Simulation summary

The (Ge_Si–Na_i) defect complex in low quartz (silica) (charge 0, spin 1/2, about C1 symmetry, nucleus: Si with 4 O at 1.60 to 1.63 Å, 3.06 Å from the atom with the most spin) was studied in hybrid DFT (HSE06) (remark: this charge is never the stable one; the isotropic part lacks core polarization), where its ²⁹Si Fermi contact term equals 7.03 MHz and its ²⁹Si anisotropic HFCC A_aniso (A∥ = A_iso + 2A_aniso) equals -0.73 MHz.

Within ωB97M-V//r²SCAN+rVV10, the reaction Mg(dmae)* + F* → Mg vacancy + MgF(dmae)(g) (dmae = 2-dimethylaminoethoxide) at a top Mg atom (originally bonded to 5 F) on (110) MgF2 (1.58 nm² supercell) (remark: not checked against measurements) is found to have an E_des(etch product) of 6.40 eV.

The band of the Ti-N stretch of N bonded to two C and Ti (one mode per cell) at the reacting site after the step Ti(NMe2)4 → Ti(NMe2)3* + NMe2* on bare Ir(111) (1.0 nm² cell) was studied in DFT-PBEsol (remark: the product may have lower forms), where its average length of the bonds undergoing the stretching vibration equals 1.923 Å.

An In atom (bonded to 5 O and 1 H; to 6 O without the defect; 2.14 Å from the defect) at an O vacancy holding one H (charge +1; as H on metal; the missing O was bonded to 3 In and 1 Ga; nearest metals Ga at 1.8 Å, In at 2.2 Å, In at 2.5 Å, In at 2.8 Å and In at 3.6 Å) in amorphous In-Ga-Zn-O (In:Ga:Zn = 10:1:1) was studied in LAK on r²SCAN geometries (remark: such values missed their lab check, which had only other elements; a learned potential made the glass; the structure isn't a minimum in HSE06), where its ¹¹⁵In quadrupolar coupling constant C_Q equals -199 MHz.

The recoil ejection of MoF from the surface of F/Mo(100) at a coverage of 1.3 atoms/nm² (outward-normal kick to the whole MoF group incl. shared ligands, 9 Mo-Mo and 1 F-Mo bonds to the surface, Mo 1.69 Å below the highest atom, 0.79 nm² cell, 0 K, single trajectory at 7.926 eV recoil) was studied in r²SCAN molecular dynamics, where its magnetic moment summed over the atomic spheres of the MoF at 15.34 fs equals 0.00 μB, its magnetic moment summed over the atomic spheres of the MoF at 31.83 fs equals 2.46 μB, its magnetic moment summed over the atomic spheres of the MoF at 50.34 fs equals 3.07 μB, its magnetic moment summed over the atomic spheres of the MoF at 73.02 fs equals 3.60 μB, its magnetic moment summed over the atomic spheres of the MoF at 99.17 fs equals 3.66 μB and its magnetic moment summed over the atomic spheres of the MoF at 127.81 fs equals 3.89 μB.

Sn-doped cubic SrTiO3 (Pm-3m) with 12.5% of the Ti sites substituted (2.1×10²¹ cm⁻³) (periodic array of neutral dopants, at the undoped r2SCAN lattice, site symmetry m-3m) was studied in DFT (r2SCAN) (remark: not checked against measurements; forms that distort the whole host were lower), where its mean bond distance between the tin atom and its first neighbours equals 2.005 Å, its Sn displacement from the substitutional site equals 0.00 Å and its avg. NN bond length of the replaced host atom (undoped) equals 1.953 Å.

Within RPBE ΔSCF on r²SCAN+rVV10 geometries, a C atom (bonded to 2 H, N and C; one of 4 alike) of intact adsorbed SiH2(NEt2)2 on clean Ru(0001) (areal coverage of 0.63 per square nanometer) (remark: its lab check passed, but had no case like this; at best metastable, as a reacted form is lower) is found to have a C 1s core-level binding energy relative to EF (calibrated against one experimental peak) of 285.13 eV.

Within hybrid DFT (HSE06), the (C_O–Sc_Hf) defect complex in ordered Hf0.5Zr0.5O2 in Pc, no. 7 (polar orthorhombic phase, Hf and Zr in alternate (001) planes, charge 0, spin 1/2, on the O site with 2 Hf and 1 Zr at a mean 2.11 Å, about C1 symmetry, nucleus: O with 2 Zr at 2.12 to 2.25 Å, 1 Sc at 2.14 Å and 1 Hf at 2.21 Å, 2.75 Å from the atom with the most spin) (remark: this charge is never the stable one) is found to have an isotropic ¹⁷O HFCC of -14.6 MHz, an electron–nuclear dipolar coupling constant T for ¹⁷O (A∥ = A_iso + 2T) of -4.82 MHz, a CQ(¹⁷O) of -1.14 MHz, a η_EFG of 0.82, a spin density integrated over the atom's Voronoi cell of 0.033 electrons and a spin-up minus spin-down s occupation in the atom's PAW sphere of 0.002 electrons.